* La-Sc-Pd-Ga compound La2ScPdGa [Cmmm]: r²SCAN calculated density 6.36 g/cm3, E_coh 4.35 eV per atom, DOS(EF) 0.98 per eV per atom
* manganese aluminum tin nitride MnAl2SnN4 [I-4]: r²SCAN calculated density 4.87 g/cm3, energy relative to the most stable decomposition products 102 meV atom⁻¹, E_coh 4.97 eV per atom